First-principles data

Formula & Space group & System & Theory & Remark & Result \\
\hline
ScS & - & film, in (110) orientation,, t ≈ 9 Å, outermost Sc atoms replaced with La & rVV10 & - & density of states within about 0.2 eV of the Fermi level 0.755 states/eV per atom \\
Au$_3$CuIn$_2$ & - & film, in (110) orientation,, t ≈ 8 Å, outermost In atoms replaced with Sn & r²SCAN+SOC & - & density of states within about 0.2 eV of the Fermi level 0.397 states/eV per atom \\
NaCl-type CdSe & - & - & PBEsol+D3(BJ) & doubtful & density of states within about 0.2 eV of the Fermi level 0.207 states/eV per atom \\
cubic HfIr$_3$ & Pm$\bar{3}$m & - & DFT-PBE & - & density of states within about 0.2 eV of the Fermi level 0.675 states/eV per atom; mean Fermi velocity 5.080 10⁵ m/s \\
orthorhombic RuVO$_4$ & Cmmm & - & DFT-PBEsol & - & density of states within about 0.2 eV of the Fermi level 0.576 states/eV per atom \\
rock-salt HfN & Fm-3m & - & DFT-PBE & - & density of states within about 0.2 eV of the Fermi level 0.302 states/eV per atom; mean Fermi velocity 10.93 10⁵ m/s \\
rhombohedral CoNiSi$_4$ & R$\bar{3}$m & (11$\bar{2}$0) face, 7.5 Å thick film & DFT-r2SCAN & - & density of states within about 0.2 eV of the Fermi level 0.352 states/eV per atom \\
rhombohedral NiFe & R$\bar{3}$m & (10$\bar{1}$0) face, 5.1 Å thick film & DFT-PBE & - & density of states within about 0.2 eV of the Fermi level 1.115 states/eV per atom; spin polarisation near the Fermi level -68.79 %; largest spin moment on one atom 2.933 μB \\
tetragonal SnSi$_4$C$_3$Ge$_2$ & I$\bar{4}$m2 & (100) face, 6.9 Å thick film & DFT-r2SCAN & - & density of states within about 0.2 eV of the Fermi level 0.209 states/eV per atom \\
MnP-type CrP & Pnma & (001) face, 8.8 Å thick film & DFT-PBEsol & doubtful & density of states within about 0.2 eV of the Fermi level 1.117 states/eV per atom \\
orthorhombic Cu$_2$GeSe$_3$ & - & (010) face, 11.9 Å thick film & DFT-PBEsol & doubtful & density of states within about 0.2 eV of the Fermi level 0.155 states/eV per atom \\
tetragonal LaRhGe$_3$ & I4mm & (100) face, 8.9 Å thick film & revPBE & - & density of states within about 0.2 eV of the Fermi level 0.501 states/eV per atom \\
orthorhombic TiCoSi & Pnma & (010) face, 7.3 Å thick film & DFT (LDA) & - & density of states within about 0.2 eV of the Fermi level 0.955 states/eV per atom \\
monoclinic Nb$_2$WMo$_2$ & C2/m & (110) face, 8.5 Å thick film & DFT-PBEsol & - & density of states within about 0.2 eV of the Fermi level 0.825 states/eV per atom \\
TiTaCN & R3m & (11-20) surface, 7.7 Å film & DFT-PBE & - & density of states within about 0.2 eV of the Fermi level 0.430 states/eV per atom \\
orthorhombic VTaNbC$_3$ & Imm2 & (010) face, 8.8 Å thick film & DFT-PBE & - & density of states within about 0.2 eV of the Fermi level 0.461 states/eV per atom \\